r2SCAN+rVV10 run on α-Tl2TeO3 finished: formation enthalpy = -1.0 eV/atom
DFT-r2SCAN run on AuSn3P2 (I4/mmm) finished: CIE L* = 87, CIE a* = 3, colour coordinate b* = -3, chroma in the CIE L*a*b* colour space = 4